First-principles data

| compound | symmetry | method | result |
|---|---|---|---|
| CuAuAl2S4 | I-4 | HSE06 | highest zone-center phonon frequency of the computed cell 455.1 1/cm; direction-averaged hole mass mh (harmonic mean) 0.934 m0 |
| AlGa2PAs2 | I-4m2 | PBEsol | highest zone-center phonon frequency of the computed cell 386.6 1/cm |
| K2In2PbSn | P4mm | MACE-MPA-0 (machine-learned potential) | highest zone-center phonon frequency of the computed cell 114.5 1/cm |
| InGaSb2P4 | Amm2 | PET-OMat-S (machine-learned potential) | highest zone-center phonon frequency of the computed cell 278.5 1/cm |